With r2SCAN, with independent particles, we obtain for PdSe (palladium monoselenide) (P4₂/m) an optical constant k of the film at 248 nm of 1.91 and a film refractive index at 248 nm of 1.85.
With r2SCAN+rVV10, we obtain for ClF₈P(0 1 1) (P1̄) (remark: may be polar) a surface energy γ of 0.33 J/m².
With r²SCAN, we obtain for Ti2Ru3Ge (P-3m1) a volumetric mass density of 9.33 g/cm^3, an energy relative to competing phases of -6 meV atom⁻¹ and an E_coh per atom of 6.15 eV atom⁻¹.
Calculations on AlSiCN (P3m1) with evGW0 from r2SCAN yield a minimum vertical QP gap in eigenvalue-only self-consistent GW with fixed W (evGW0) of 5.99 eV.
Calculations on Li2PbMg3O6 (C2/m) with r²SCAN yield a magnetic moment per atom of 0.00 μ_B/atom.
Calculations on BeCu₂GeSe₄ (I4̄) (temperature: 300) with Boltzmann equation in r2SCAN yield an average lattice thermal conductivity at room temperature (r2SCAN) of 8 W/(m K), a smallest eigenvalue of the κ_L tensor at room temperature (r2SCAN-BTE) of 7.94 W/(m K), a κ_ph anisotropy ratio (max/min, 300 K, r2SCAN-BTE) of 1.01, a mean relative phonon linewidth at room temperature (BTE, r2SCAN) of 1.57 % and a relative coherence contribution to the lattice thermal conductivity at room temperature (BTE, r2SCAN) of 1.40 %.
With r²SCAN, we obtain for YNiO₃ (yttrium nickelate) (Pnma) a formation energy per atom of -2.52 eV atom⁻¹.
Calculations on ScTiB₂O₆(2 1 1) (P1̄) with r²SCAN yield a surface energy γ of 0.95 J/m².
Calculations on Sn₂GaLiN₄(1 1 2) (I4̄2m) with r²SCAN (remark: may be polar) yield a surface energy γ of 2.21 J/m².
With HSE, we obtain for GaK₃O₃ (P6₃/m) a calculated band gap E_g of 3.67 eV.
Calculations on the (001) surface of PdSeS (P212121) with r2SCAN+rVV10 yield an ionization potential of 5.05 eV.
With HSE, we obtain for SiTe₂O₈ (P1̄) a volume of 12.5 A^3/atom.